formula	space group	system	functional	remark	result
fcc Ni	-	(001) surface, 3.5 Å thick film	GGA-PBE	-	density of states within about 0.2 eV of the Fermi energy 1.748 states/eV per atom; near-EF spin polarization -78.53 %; largest on-site spin moment 0.726 μB
Ga3PAs2	P3m1, #156	(11-20) surface, 5.9 Å thick film	GGA-PBE	-	calculated lowest direct band-gap energy E_dir 0.608 eV
Sc3Al2N5	R-3m, #166	neutral N vacancy (site 1 of 3), 40-atom simulation cell	GGA-PBEsol	-	mean outward relaxation of the nearest neighbours around the defect 0.063 angstrom; greatest distance moved by any host atom 0.078 angstrom
AuCuGe2	P-3m1, #164	(10-10) surface, 10.3 Å thick film	GGA-PBE	-	surface energy per unit area 0.63 J/m^2
Y2Sc2AlN5	R3m, #160	Ba replacing Y (site 1 of 2), substitution level 1/6	BLYP	doubtful: it includes the strain energy of another functional's geometry	substitution energy E_sub 2.57 eV
In2CO	R3m, #160	-	r2SCAN+D3(BJ)-ATM	-	density of states within about 0.2 eV of the Fermi energy 0.191 states/eV per atom
Pd2Si	P31m, #157	neutral Si on the Pd site (4-fold site), 27-atom host supercell, Pd-rich regime	r2SCAN+rVV10	doubtful: it includes the strain energy of another functional's geometry	E_f 4.97 eV
wurtzite GaSb	P63mc	(10-10) surface, 15.2 Å film	GGA-PBE	-	mean nearest-neighbor separation 2.667 angstrom; separation of the film's two opposite outermost atomic planes 13.23 angstrom; shortest interatomic distance 2.609 angstrom